ordered Mg0.25Hg0.75O (space group Pmmm) was studied in GGA-PBEsol, where its calculated band-gap energy equals 0.0 eV.

SBr (space group Aea2) (at 4 GPa) was studied in r²SCAN+rVV10, where its calculated band-gap energy equals 1.7 eV.

anti-Ruddlesden–Popper Ca4As2O (space group I4/mmm) (on the lattice of Ca4P2O) was studied in HSEsol, where its calculated band-gap energy equals 1.8 eV.

ordered GaAlTe2.5Se0.5 (space group Cm) was studied in B3PW91, where its calculated band-gap energy equals 1.8 eV.

Ga2GeSe (space group I-42d) was studied in PBEsol+D3(BJ), where its calculated band-gap energy equals 0.5 eV.

ordered Mg0.2Hg0.8S0.2Te0.8 (space group I-4m2) (+1.5% biaxial (001) strain at constant perpendicular cell length) was studied in r²SCAN+D4 (remark: doubtful: the gap is so narrow that the bands may be crossed or inverted), where its calculated band-gap energy equals 0.1 eV.

Cu1 Pt1 (space group P4mm) was studied in DFT-LDA, where its calculated band-gap energy equals 0.0 eV.

Within GGA-PBEsol, MgCu2SiSeTe3 (space group Cm) (+2.25% biaxial strain in the (001) plane, other dimensions held) is found to have a calculated band-gap energy of 0.5 eV.

Within rSCAN, Al4 Ga1 N2 P3 (space group I-4m2) ((001) plane strained biaxially by -3.6%) is found to have a calculated band-gap energy of 0.0 eV.

Within rev-vdW-DF2, Cs1 H1 Se1 (space group I4mm) is found to have a calculated band-gap energy of 2.3 eV.

Within HSE, ordered Rb0.5K0.5LiSe (space group P4mm) is found to have a calculated band-gap energy of 3.4 eV.

Within HSEsol+SOC, Mo1 Pt1 Ru1 W1 (space group Ama2) (constrained to the NbMoRuPt lattice) is found to have a calculated band-gap energy of 0.0 eV.

Ba2PtSe (space group P4/mmm) was studied in DD-RSH-CAM, where its calculated band-gap energy equals 1.8 eV.

Cl3 Co1 Tl1 (space group P63/mmc) (-2.4% biaxial (10-10) strain at constant perpendicular cell length) was studied in r²SCAN (remark: doubtful: the cells may be in different spin or electronic states, so their differences needn't come from the stated change), where its calculated band-gap energy equals 0.5 eV.

AuIn3As2Te2 (space group P-4m2) (+6.75% shear strain between [110] and [001]) was studied in BEEF-vdW, where its calculated band-gap energy equals 0.0 eV.

Cd1 Sn1 Te4 Zn2 (space group I-4) was studied in GGA-PBEsol, where its calculated band-gap energy equals 0.3 eV.

Ag2 Ge1 Si1 Sr1 (space group I4mm) was studied in r²SCAN+D3(BJ), where its calculated band-gap energy equals 0.0 eV.

Within HSE, Se1 Zr1 (space group Pnma) (constrained to the TiSe lattice) is found to have a calculated band-gap energy of 0.0 eV.

Cd1 F6 Na1 Rb1 (space group P312) (shear strain of +1.5% between the [11-20] and [0001] directions) was studied in HSE (remark: doubtful: the cell isn't fully relaxed), where its calculated band-gap energy equals 0.0 eV.

Measurements on S2 Ti1 (C6, P-3m1) find an optical gap of 0.7 eV (298 K, Ti1+xS2, x near 0). Within HISS, S2 Ti1 (space group Cm) (remark: doubtful) is found to have a calculated band-gap energy of 1.0 eV.

Within HISS+SOC, Al4 Ni2 Sc1 Y1 (space group Amm2) is found to have a calculated band-gap energy of 0.0 eV.

Within HSE12s, B2 Co1 Ni1 (space group Amm2) is found to have a calculated band-gap energy of 0.0 eV.

Within HSE, Br4 Cu2 Zn1 (space group P-42m) (external pressure of 3 GPa) is found to have a calculated band-gap energy of 2.9 eV.

Measurements on unstrained TaB (Cmcm) find a band gap of 0 eV (a metal, no gap). TaB (space group Cmcm) (+0.8% biaxial strain in the (001) plane) was studied in HSEsol, where its calculated band-gap energy equals 0.0 eV.